Calculated properties

Calculations on an O atom (bonded to 1 In, 1 Ga and 1 Zn; 3.66 Å from the defect) (the lower in coupling of 2 such) at interstitial H (charge +1; as a hydroxyl; nearest metals Ga at 2.5 Å, Zn at 2.5 Å, Zn at 2.7 Å, Ga at 2.7 Å and Ga at 2.8 Å) in amorphous-phase InGaZnO4 with DFT (r2SCAN) (remark: such values missed their lab check; a learned potential made the glass; includes a lasting rearrangement of the glass) yield a quadrupole coupling C_Q of ¹⁷O of 5.18 MHz and a field-gradient asymmetry η of 0.73.